Q: What does PBEsol give for ZrAgSn2 [P4/mmm]?
A: The computed bandgap energy is 0.00 eV.

Task: estimate the r2SCAN result for the (110) surface of Ta2Ru3 [I4/mmm] (4.5 Å film).
Answer: computed bandgap energy 0.00 eV

Q: What does PBEsol give for a (101) film of Ca4PtAu (about 12 Å thick ({111} on the underlying cubic axes), with Sr for the outermost Ca)?
A: The computed bandgap energy is 0.00 eV.

Task: estimate the HSE06 result for Ta<sub>2</sub>Ti<sub>3</sub>NbMo<sub>10</sub> [Amm2].
Answer: computed bandgap energy 0.00 eV

Task: estimate the PBEsol result for the (001) surface of Sr2ZnO3 [C2/c] (11.8 Å film).
Answer: computed bandgap energy 2.18 eV

Task: estimate the PBEsol result for Zr<sub>5</sub>Ti<sub>4</sub>Ir<sub>4</sub>(110) [I4/m] (film thickness 7.5 Å).
Answer: computed bandgap energy 0.00 eV

Task: estimate the HSE06 result for ordered Ga<sub>0.2</sub>Al<sub>0.8</sub>N(100) [I-4] (film thickness 10.4 Å).
Answer: computed bandgap energy 1.89 eV

Q: What does HSE06 give for ilmenite nickel titanate?
A: The computed bandgap energy is 3.91 eV.